First-principles data

Within MACE-MPA-0 (machine-learned potential), Ta2VCN2 (Pm) is found to have a ΔE_f of -0.65 eV/atom.
Within SevenNet-l3i5 (machine-learned potential), spinel CdRh2O4 is found to have a volume per atom of 12.7 Å^3/atom.